First-principles data

Compound, Space group, Method, Lowest ω_opt(Γ) (< 0 if imaginary) [cm^-1]
Ti₄InGeC₂, "P-6m2, #187", SevenNet-0 (machine-learned potential), 66.23
CdHg₂Zn₂Se₅, "R3m, #160", PBEsol, 18.78
Ag₂HgGeSe₃Te, "Cm, #8", PBEsol, 16.70
LiLuNiGe, F-43m, PET-OMat-S (machine-learned potential), 155.1